| Crystal | Space group | Theory | Result |
|---|---|---|---|
| BrIZn | Ima2, #46 | DFT-HSE06 | calculated smallest direct gap 4.52 eV; calculated electronic band gap Eg with SOC included 4.24 eV; calculated smallest same-k valence-to-conduction gap with SOC 4.24 eV |
| Cl₈LaNaPb₂ | P2/m, #10 | r2SCAN+rVV10 | calculated smallest direct gap 3.97 eV; calculated electronic band gap Eg with SOC included 3.33 eV |
| PtS₇Ta₂ | C2/m, #12 | DFT-HSE06 | calculated smallest direct gap 0.34 eV; calculated electronic band gap Eg with SOC included 0.14 eV; calculated smallest same-k valence-to-conduction gap with SOC 0.32 eV |
| F₅GdRa | C2/c, #15 | DFT-r2SCAN | calculated smallest direct gap 6.66 eV; calculated electronic band gap Eg with SOC included 6.09 eV |